Ti2FeRh5B2 in P4/mbm, No. 127
functional: DFT-r2SCAN
electronic density of states near the Fermi level (within about 0.4 eV): 0.648 states/eV per atom
spin polarisation of the electronic states near the Fermi level: -5.65 %
largest local spin magnetic moment μ_spin: 3.388 Bohr magnetons

ScRh2NiB in P4/mmm, No. 123
functional: DFT-HSE06
electronic density of states near the Fermi level (within about 0.4 eV): 0.055 states/eV per atom

NbCo2 in Fd-3m
functional: DFT-r2SCAN
electronic density of states near the Fermi level (within about 0.4 eV): 1.421 states/eV per atom

Mg3CdCu6Ga2 in P3m1
functional: DFT-r2SCAN
electronic density of states near the Fermi level (within about 0.4 eV): 0.225 states/eV per atom
mixing enthalpy with respect to P63/mmc Mg2Cu3Ga and P63/mmc Cd2Cu3Ga: -7.184 meV atom⁻¹

Sc2Rh4ZnAgB in I4mm, No. 107
functional: DFT (LDA)
electronic density of states near the Fermi level (within about 0.4 eV): 0.247 states/eV per atom
mixing enthalpy with respect to I4/mmm Sc2Rh4Zn2B and I4/mmm Sc2Rh4Ag2B: -8.883 meV atom⁻¹

Cu6GaGe in Pmm2, No. 25
functional: r²SCAN-L
electronic density of states near the Fermi level (within about 0.4 eV): 0.302 states/eV per atom

Hf4CN in I41md, No. 109, phosphorus atom occupying a nitrogen lattice site, 1 of 6 replaced
functional: DFT-PBEsol
electronic density of states near the Fermi level (within about 0.4 eV): 0.485 states/eV per atom

FeCo2Ni5 in Cmmm
functional: optB88-vdW
electronic density of states near the Fermi level (within about 0.4 eV): 1.223 states/eV per atom
spin polarisation of the electronic states near the Fermi level: -61.96 %
largest local spin magnetic moment μ_spin: 2.618 Bohr magnetons

Ca2Cu4GeAs3 in P-4m2, No. 115
functional: DFT-HSE06
electronic density of states near the Fermi level (within about 0.4 eV): 0.222 states/eV per atom

Zr3NbCu2 in P4/mmm, No. 123, tungsten atom occupying a niobium lattice site, 1 of 4 replaced
functional: optB88-vdW
electronic density of states near the Fermi level (within about 0.4 eV): 1.130 states/eV per atom

hexagonal titanium diboride, chromium atom occupying a titanium lattice site, 12.5% Cr substitution
functional: TM
electronic density of states near the Fermi level (within about 0.4 eV): 0.232 states/eV per atom
spin polarisation of the electronic states near the Fermi level: 16.80 %
total spin magnetic moment of the cell: 1.201 Bohr magnetons
largest local spin magnetic moment μ_spin: 1.286 Bohr magnetons

ScNi6P4 in P-6m2, No. 187, neutral nickel vacancy (4-fold site), 33-atom host supercell
functional: DFT-r2SCAN
electronic density of states near the Fermi level (within about 0.4 eV): 0.511 states/eV per atom

Y2Pd3ZnSi4 in P-4m2, Cu substituting for Pd (5-fold site), 1 in 12
functional: rev-vdW-DF2
electronic density of states near the Fermi level (within about 0.4 eV): 0.340 states/eV per atom

ScRu6P4 in P-6m2, No. 187
functional: rMS-RPBEl
electronic density of states near the Fermi level (within about 0.4 eV): 0.442 states/eV per atom

face-centered cubic palladium, lithium substitutional, 1 of 27 replaced
functional: DFT-r2SCAN
electronic density of states near the Fermi level (within about 0.4 eV): 1.555 states/eV per atom

ScCoGa3 in Pm-3m
functional: DFT-HSE06
electronic density of states near the Fermi level (within about 0.4 eV): 0.293 states/eV per atom

Hf3Ge2 in P4/mbm, No. 127
functional: DFT-PBEsol
electronic density of states near the Fermi level (within about 0.4 eV): 0.645 states/eV per atom

Mg6LaIn2 in P4/mmm, Ga substituting for In, 1 in 8
functional: DFT-HSE06
electronic density of states near the Fermi level (within about 0.4 eV): 0.319 states/eV per atom

Pt12InSn3 in P4/mmm, No. 123
functional: DFT-PBEsol
electronic density of states near the Fermi level (within about 0.4 eV): 0.416 states/eV per atom

B2 cobalt aluminide in Pm-3m, No. 221, manganese atom occupying an aluminum lattice site, 1 of 16 replaced
functional: DFT-PBEsol
electronic density of states near the Fermi level (within about 0.4 eV): 0.502 states/eV per atom
spin polarisation of the electronic states near the Fermi level: 18.59 %
total spin magnetic moment of the cell: 4.918 Bohr magnetons
largest local spin magnetic moment μ_spin: 3.012 Bohr magnetons

BaPtGaSn2 in I4mm, No. 107, potassium atom occupying a barium lattice site, 1 of 5 replaced
functional: LDA+U
electronic density of states near the Fermi level (within about 0.4 eV): 0.398 states/eV per atom

IrAg2Zn5 in C2/m, No. 12
functional: DFT-r2SCAN
electronic density of states near the Fermi level (within about 0.4 eV): 0.273 states/eV per atom

TaRuB in Pmma, No. 51, niobium atom occupying a tantalum lattice site (11-fold site), 1 of 12 replaced
functional: DFT-PBEsol
remark: doubtful: the cells may differ in a second way, such as a distortion that only some of them made, so their differences needn't come from the stated change
electronic density of states near the Fermi level (within about 0.4 eV): 0.491 states/eV per atom

IrInO4 in P21/c, No. 14
functional: DFT-HSE06
electronic density of states near the Fermi level (within about 0.4 eV): 0.092 states/eV per atom

W2MoVSe8 in Pmm2
functional: r²SCAN+rVV10
remark: doubtful: a missing or small moment may come from starting with too little spin, or none
electronic density of states near the Fermi level (within about 0.4 eV): 0.335 states/eV per atom

HfRuRhIn in F-43m, No. 216
functional: optB88-vdW
electronic density of states near the Fermi level (within about 0.4 eV): 0.203 states/eV per atom

Ti6CN in P-31c, No. 163, neutral carbon vacancy, 48-atom host supercell
functional: DFT-r2SCAN
remark: doubtful: the average over energy may be far from the value at the Fermi level itself, and can even change the other way
electronic density of states near the Fermi level (within about 0.4 eV): 0.838 states/eV per atom

Cu2GeTe3 in Cm, W substituting for Ge, 1 in 5
functional: TM
remark: doubtful: the average over energy may be far from the value at the Fermi level itself, and can even change the other way
electronic density of states near the Fermi level (within about 0.4 eV): 0.249 states/eV per atom

ZrCu9Zn2 in C2/m, No. 12, neutral zirconium on the zinc site, 36-atom host supercell
functional: DFT-HSE06
electronic density of states near the Fermi level (within about 0.4 eV): 0.359 states/eV per atom

LaYP2 in R-3m, No. 166, neutral yttrium vacancy, 28-atom host supercell
functional: SG4
electronic density of states near the Fermi level (within about 0.4 eV): 0.462 states/eV per atom

HfWTi2O8 in Cmmm, neutral Hf-on-Ti antisite, 24-atom cell
functional: PBEsol+U
electronic density of states near the Fermi level (within about 0.4 eV): 0.468 states/eV per atom

LiMn3S4F2 in P-3m1, No. 164
functional: rVV10
electronic density of states near the Fermi level (within about 0.4 eV): 0.356 states/eV per atom
spin polarisation of the electronic states near the Fermi level: 53.10 %
largest local spin magnetic moment μ_spin: 4.011 Bohr magnetons